Formula	System	Functional	Potential energy change ΔV at 75.3 fs along the trajectory [eV]
Si(100)-(2×1), with one H on each dimer atom, then modified (added HF: 0.8 per nm²)	recoil ejection of F from the surface, kick along the outward normal to the F atom, which has 1 F-Si bond to the surface and is outermost, 1.18 nm² cell at 0 K, one trajectory after a recoil of 7.33 eV	r2SCAN molecular dynamics	5.86